First-principles data

According to PET-OMat-S (machine-learned potential), Ga5PAs2Sb2 [#44] has a minimum optical phonon frequency ω_min at the Γ point (imaginary modes negative) of 52.61 cm⁻¹, a mean κ_lat (T = 300 K) of 14.48 W/m·K and a lattice thermal conductivity (κxx + κyy + κzz)/3 at 300 K with one isotope per element of 14.73 W/m·K.
According to DFT-PBEsol, Pt5In [#189] ((0001)-plane biaxial strain: +1.6%, cell clamped out of plane) has a minimum optical phonon frequency ω_min at the Γ point (imaginary modes negative) of 59.36 cm⁻¹.
At the DFT-r2SCAN level, La2NbAsO8 [#119] ((100)-plane biaxial strain: +2%, cell clamped out of plane) shows a minimum optical phonon frequency ω_min at the Γ point (imaginary modes negative) of 98.23 cm⁻¹, a one-third of the trace of the high-frequency dielectric tensor of 3.533 and a zero-frequency electronic refractive index (directional average) of 1.880.
At the DFT-r2SCAN level, SrTa2O6 [#12] shows a minimum optical phonon frequency ω_min at the Γ point (imaginary modes negative) of 105.8 cm⁻¹, a mean κ_lat (T = 300 K) of 7.192 W/m·K and a lattice thermal conductivity (κxx + κyy + κzz)/3 at 300 K with one isotope per element of 7.203 W/m·K.
At the DFT (LDA) level, CuZnIn [F-43m] shows a minimum optical phonon frequency ω_min at the Γ point (imaginary modes negative) of 136.6 cm⁻¹.
According to DFT-PBEsol, A-La2O3 has a minimum optical phonon frequency ω_min at the Γ point (imaginary modes negative) of 104.0 cm⁻¹, a mean κ_lat (T = 300 K) of 4.034 W/m·K, a κL (⊥ c, 300 K) of 4.111 W/m·K, a c-axis phonon thermal conductivity κph at T = 300 K of 3.879 W/m·K and a lattice thermal conductivity (κxx + κyy + κzz)/3 at 300 K with one isotope per element of 4.035 W/m·K.
According to DFT-PBEsol, LaNiSiN [P4/nmm] has a minimum optical phonon frequency ω_min at the Γ point (imaginary modes negative) of 110.1 cm⁻¹, a phonon contribution to the basal-plane electrical resistivity at 300 K of 16.46 micro-ohm cm, a phonon-limited resistivity along the c axis at 300 K of 35.82 micro-ohm cm, an electron-phonon interaction constant lambda of 0.328 and an electronic mean free path ℓ at 300 K of 6.781 nm.
At the DFT-HSE06 level, tetragonal FeSi2 (ε_[001] = -1%, uniaxial) shows a minimum optical phonon frequency ω_min at the Γ point (imaginary modes negative) of 232.1 cm⁻¹.
According to PET-OMAD-S (machine-learned potential), fluorite-type AuIn2 (ε_[111] = -1.6%, uniaxial) has a minimum optical phonon frequency ω_min at the Γ point (imaginary modes negative) of 116.4 cm⁻¹.
According to rVV10, Pb2TeBr2 [#166] (keeping the Pb2SeBr2 lattice) has a minimum optical phonon frequency ω_min at the Γ point (imaginary modes negative) of 45.37 cm⁻¹.
According to PBEsol+D3(BJ), NaIn3P2Se2 [#115] has a minimum optical phonon frequency ω_min at the Γ point (imaginary modes negative) of 28.51 cm⁻¹.
According to MACE-MPA-0 (machine-learned potential), HfZr3Ga2 [#42] has a minimum optical phonon frequency ω_min at the Γ point (imaginary modes negative) of 64.89 cm⁻¹.